Simulation summary

| crystal | symmetry | expt. | functional | remark | result |
|---|---|---|---|---|---|
| Zr6N | P-31m | - | r2SCAN | - | formation energy from the elements -0.6 eV/atom |
| R-3m SrCN2(01-12) on Pnma Sb2Se3(100), fit 2 | - | - | r²SCAN+rVV10 | - | ideal work of separation 0.264 J/m²; shortest interatomic distance across the interface 2.43 angstrom; dipole-induced potential shift at the interface -0.809 eV |
| PdSe2O5 | C2/c | - | r²SCAN+rVV10 | - | shear modulus of elasticity 18 GPa; E-modulus 45 GPa |
| fcc Pt(111)/orthorhombic PbO(100) interface | - | Pt on PbO: Schottky barrier for electrons 0.95 eV (300 K) | r²SCAN+rVV10 with HSE06 band edges | this method failed a lab check: a barrier's change between two metals on one substrate | n-type Schottky barrier height 1.17 eV; p-type Schottky barrier height 1.73 eV |
| I4/mmm Ba2ZrS4(001) on F-43m BeS(100) | - | - | r²SCAN+rVV10 with HSE06 band edges | - | E_v(Ba2ZrS4) - E_v(BeS) -0.474 eV; E_c(Ba2ZrS4) - E_c(BeS) -3.19 eV |
| Pnma SnSe(100) on Fm-3m GeTe(110) | - | - | r²SCAN+rVV10 with HSE06 band edges | - | E_v(SnSe) - E_v(GeTe) -0.247 eV; E_c(SnSe) - E_c(GeTe) 0.454 eV |
| Co3Mn2Si | P-3m1 | - | r2SCAN | - | calculated band-gap energy 0.0 eV |
| Co2FeY2 | Immm | - | r2SCAN | - | cell volume per atom 18 Å3/atom |
| cubic Li2S(110) covered by cubic InSb(110) | - | - | r²SCAN+rVV10 | - | ideal work of separation 0.259 J/m²; shortest interatomic distance across the interface 2.76 angstrom; dipole-induced potential shift at the interface 0.418 eV |
| EuSi2/Si(001) Schottky junction | - | - | r2SCAN | - | specific interface energy γ_i 1.22 J/m² |
| C-type Dy2O3(110)/rhombohedral RbDyO2(10-14) stack | - | - | r²SCAN+rVV10 with HSE06 band edges | 4f levels left out | E_v(Dy2O3) - E_v(RbDyO2) -0.425 eV; E_c(Dy2O3) - E_c(RbDyO2) 0.0305 eV |
| P21/m Zn3Mo2O9(001) on P63mc CdSe(11-20) | - | - | r²SCAN+rVV10 | - | ideal work of separation 0.700 J/m²; shortest interatomic distance across the interface 2.27 angstrom; dipole-induced potential shift at the interface 1.38 eV |